First-principles data

crystal & space group & system & method & remark & result & expt. \\
\hline
C49 Si$_{2}$Zr & - & neutral silicon vacancy (next to 4 Si and 4 Zr), 54-atom cell & PBEsol & - & density of states within about 0.4 eV of the Fermi level 0.231 states/eV per atom & - \\
As$_{4}$I$_{3}$P$_{3}$ & Cm & 2D form, 1 layer & PBE+D3(BJ) & - & cleavage energy 0.39 J/m2 & - \\
N$_{3}$NbTa$_{2}$ & P$\bar{6}$m2 & neutral nitrogen vacancy (next to 3 Nb and 3 Ta), 24-atom cell, from the pure elements & vdW-DF-cx & doubtful: it includes the strain energy of another functional's geometry & formation energy 5.52 eV & - \\
NaTh$_{3}$ & Pm$\bar{3}$m & zirconium on the sodium site, 1 in 8 & r2SCAN & - & density of states within about 0.4 eV of the Fermi level 1.373 states/eV per atom & - \\
Ni$_{3}$Ru & Pmmn & (100) surface, 4.1 Å film & PBEsol & - & calculated band gap 0.00 eV & - \\
Al$_{2}$GaN$_{6}$Sc$_{3}$ & P1 & mercury on the aluminum site (site 1 of 2), 1 in 4 & r²SCAN0 & doubtful & net spin moment of the cell 0.500 μB; largest spin moment on one atom 0.202 μB & - \\
AlN & - & sheet & rVV10 & - & ionization energy 5.39 eV & - \\
GeNV$_{3}$ & Cmcm & - & r2SCAN & - & formation energy -0.80 eV/atom & - \\
AlGaO$_{3}$ & R32 & nitrogen on the oxygen site (site 1 of 2), 1 in 24 & PBEsol & - & substitution energy 5.12 eV & - \\
Al$_{4}$AsGaP$_{4}$ & R3m & - & PBEsol & - & calculated band gap 1.27 eV & - \\
HfO$_{8}$TaZr$_{2}$ & I$\bar{4}$2m & - & PBE & doubtful: it includes the strain energy of another functional's geometry & energy of mixing from HfZr3O8 and HfTa3O8 in the I-42m structure -1.038 meV/atom & - \\
AlGa$_{2}$N$_{4}$Sc & P$\bar{4}$2m & germanium on the scandium site, 1 in 4 & LDA & - & substitution energy 3.71 eV & - \\
TaCoSb & F-43m & - & r2SCAN & doubtful & density of states within about 0.4 eV of the Fermi level 0.963 states/eV per atom & - \\
S$_{3}$Sb$_{2}$ & C2/m & - & PBE+D3(BJ) & - & mean spacing of the layers 8.959 Å & - \\
Cd2ZnTe3 & I-4m2 & (100) surface, 9.1 Å film & bond-order (force field) & - & surface energy 0.62 J/m2 & - \\
CuAu-type CuInSe$_{2}$ & - & tin on the indium site, 1 in 8 & r2SCAN & - & lattice constant a 4.143 Å; lattice constant c 5.781 Å; mean distance from the doped site to its 4 nearest neighbours 2.728 Å; change in volume per atom 0.930 % & - \\
rock-salt YP & Fm-3m & - & r2SCAN & - & density of states within about 0.4 eV of the Fermi level 0.084 states/eV per atom & - \\
MgZnO2 & P3m1 & - & PBE & - & bulk modulus 121 GPa & - \\
Nb2MnSi6 & C222 & - & MACE-MPA-0 (machine-learned potential) & - & formation energy -0.42 eV/atom & - \\
hexagonal La$_{2}$O$_{3}$ & P$\bar{3}$m1 & (10$\bar{1}$1) surface, 8.9 Å film & PBEsol & - & surface energy 1.15 J/m2 & - \\
InN$_{2}$Sc & R$\bar{3}$m & neutral scandium on the indium site, 32-atom cell, from the pure elements & PBEsol & - & formation energy -4.21 eV & - \\
orthorhombic ITl & - & 2D form, 1 layer & GLLB-SC & - & calculated band gap 4.60 eV & bulk ITl (Cmcm): band gap 2.8 eV \\
alumotantite (AlO$_{4}$Ta) & - & (010) surface, 11.3 Å film & PBE & - & calculated smallest direct gap 3.341 eV & - \\
GePd$_{2}$Sn & Pmn2$_{1}$ & (100) surface, 5.4 Å film & PBEsol & doubtful & density of states within about 0.2 eV of the Fermi level 0.454 states/eV per atom & - \\
epsilon-CoSi & - & (001) surface, 8.8 Å film & PBEsol & - & work function 4.58 eV & CoSi (P213): work function 4.87 eV (polycrystal) \\
S$_{6}$Sn$_{2}$Zr & C2/m & 2D form, 1 layer & PBE+D3(BJ) & - & electron affinity 5.63 eV & - \\
wurtzite GaN & - & phosphorus on the nitrogen site, 1 in 18 & PBEsol & - & lattice constant a 3.215 Å; lattice constant c 5.248 Å; mean distance from the doped site to its 4 nearest neighbours 2.207 Å; change in volume per atom 3.402 % & - \\
ScAlO3 & C2/m & - & PBE & - & calculated band gap 4.18 eV & - \\
CSi$_{3}$ & P3m1 & (11$\bar{2}$0) surface, 11.8 Å film & LDA & - & density of states within about 0.2 eV of the Fermi level 0.183 states/eV per atom & - \\
rock-salt CaO & - & (001) surface, 9.7 Å film & HSE06@PBE & - & electron affinity 1.04 eV & CaO (Fm-3m): electron affinity 0.8 eV (approximate) \\
filled skutterudite Fe$_{4}$LaP$_{12}$ & - & - & PBE & - & density of states within about 0.4 eV of the Fermi level 0.292 states/eV per atom & - \\
L11 CuPt & - & (10$\bar{1}$0) surface, 6.3 Å film & PBEsol & - & density of states within about 0.2 eV of the Fermi level 0.857 states/eV per atom & - \\